wurtzite AlN (space group P63mc), B on Al's site next to interstitial N, charge +2, spin 1/2, about Cs symmetry, nucleus: Al with 4 N at 1.85 to 1.94 Å, 2.74 Å from the atom with the most spin, mean of 2 alike | DD-PBE0 on HSE06 geometries | quadrupole coupling eQVzz/h of ²⁷Al: 8.62 MHz | net spin on the atom (in its Voronoi cell): 0.018 electrons